{"formula": "4H-SiC", "sg": "P6₃mc", "case": "Ru in an interstitial position (Ruᵢ), total magnetic moment 0 μB for q = 0 and 1 μB for q = -1", "xc": "HSE06", "remark": "one charge is never the lowest (negative U); such values missed their lab check", "emission linewidth at 0 K for hole capture by the -1 charge state [eV]": 0.27}
{"formula": "2H-AlN", "case": "vacancy–Zn complex (V_Al–Zn_Al), total magnetic moment 3 μB for q = -1 and 2 μB for q = -2", "xc": "DD-r2SCAN", "remark": "the spin is unsure; the pair isn't bound at some charges; such values missed their lab check", "emission bandwidth at 0 K for electron capture by a center of charge -1 [eV]": 0.52, "emission linewidth at 0 K for hole capture by the -2 charge state [eV]": 0.47}
{"formula": "beta-Si₃N₄", "case": "Hf–Ge complex (Hf_Si–Ge_Si), total magnetic moment 1 μB for q = -1 and 0 μB for q = -2, metastable configuration at q = -2", "xc": "HSE06", "remark": "one charge is never the lowest (negative U); such values missed their lab check", "emission linewidth at 0 K for hole capture by the -2 charge state [eV]": 0.75}
{"formula": "m-HfO₂", "case": "La–C complex (La_Hf–C_O), O site with Hf coordination number 3 and average bond distance 2.08 Å, supercell moment 1 μB for charge +2, 2 μB for charge +1, metastable atomic arrangement for charge +1", "xc": "HSE06", "remark": "it has rearranged away from the named sites; one charge is never the lowest (negative U); the host also self-traps holes; such values missed their lab check", "emission linewidth at 0 K for hole capture by the +1 charge state [eV]": 0.50}